DFT results

At the DFT-HSE06 level, the fluorine–sulfur complex (F_O–S_O) in monoclinic hafnium oxide (space group P21/c) (charge 0, spin 1/2, on the O site with 3 Hf at a mean 2.08 Å and the O site with 3 Hf at a mean 2.08 Å, about C1 symmetry, nucleus: Hf with 7 O at 2.05 to 2.26 Å, 3.17 Å from the atom with the most spin) (remark: hardly checked against measurements for such a metal; this charge is never the stable one; the orbital term is left out, and may be large; the isotropic part lacks core polarization) shows a principal ¹⁷⁷Hf hyperfine value (smallest in size) of -10.2 MHz, a principal ¹⁷⁷Hf hyperfine value (middle in size) of -22.4 MHz and a principal ¹⁷⁷Hf hyperfine value (largest in size) of -26.4 MHz.